The reaction O-H* + HfCp2Me2 → O-Hf(C5H5)2Me* + CH4 (HfCp2Me2 = bis(cyclopentadienyl)dimethylhafnium) on amorphous Ta2O5 film surface with an areal OH density of 4.7/nm² (1.27 nm² cell) was studied in ωB97M-V//r2SCAN+rVV10 (remark: r2SCAN+rVV10 missed its lab check on barriers; one patch of a glass that a learned potential made; the saddle covers only part of the step; the slab has a lower form), where its activation energy Ea referenced to the adsorbed state equals 0.58 eV and its transition-state energy referenced to the reactants at infinite separation equals -0.89 eV.